First-principles data

According to hybrid DFT (HSE06), the (010) surface of SnBiSe3 (P21/m) (8.1 Å film) has an ionization potential of 5.38 eV.
At the PBEsol+D3(BJ) level, the monoclinic B4PAs2Sb (010) surface (Cm) (film 3.4 angstroms in thickness) shows an ionization potential of 5.33 eV.